Computed values

compound & symmetry & case & measured & functional & remark & net magnetization [μ_B/atom] \\
\hline
CuZrWO6 & P4_2nm, No. 102 & - & - & GGA-PBEsol & - & 0.11 \\
Ca2FePO6 & Cmc2_1, No. 36 & - & - & PBE+U & - & 0.00 \\
CoMn & Cmmm & at 6 GPa & - & GGA-PBE & - & 1.61 \\
Mn2Fe2PtNi5 & P4mm, No. 99 & +1% [001] uniaxial strain, lateral dimensions fixed & - & GGA-PBE & - & 1.60 \\
hcp Ni & - & -2.4% biaxial strain parallel to (11-20) & unstrained Ni (fcc, Fm-3m): saturation moment per atom = 0.6 μB & GGA-PBE & - & 0.63 \\
V2SnPbH2 & Pmm2, No. 25 & - & - & r²SCAN & - & 0.58 \\
TlFeW2O8 & P2/c & - & - & PBE+U & - & 0.00 \\
La2CoO4 & Cmce, No. 64 & Cmc2₁ starting structure & - & GGA-PBEsol & - & 0.23 \\
K2CoTiO4 & Pmm2, No. 25 & under 12 GPa & - & GGA-PBE & doubtful & 0.03 \\
ScCoO3 & P4mm, No. 99 & under 3 GPa & - & r²SCAN & - & 0.40 \\
Nb2CrCo9 & P6_3mc, No. 186 & - & - & GGA-PBE & - & 1.10 \\
MnNiF4 & Cmmm, No. 65 & +0.75% biaxial strain parallel to (100) & - & GGA-PBEsol & - & 0.50 \\